DFT results

At the r²SCAN+D3(BJ)-ATM level, Zr_Au in bcc gold (substitution level 1/32) (remark: doubtful) shows a substitution energy E_sub of -1.80 eV.

According to HSE06, Fe substituting for Cu in LiCu2Si (Fm-3m) (1 in 16) has a substitution energy E_sub of 0.42 eV.

According to r²SCAN, Si_Ru in ruthenium diboride (Pmmn) (substitution level 1/8) has a substitution energy E_sub of 3.07 eV.

At the r²SCAN level, W_Mo (next to 8 Mo and 4 Ni) in Mo9PtNiCu (P4mm) (substitution level 1/36) shows a substitution energy E_sub of 0.11 eV.